According to r2SCAN meta-GGA, the (110) face of HfMgPtZn [F-43m] (9.1 Å film) has a calculated band gap Eg of 0.00 eV.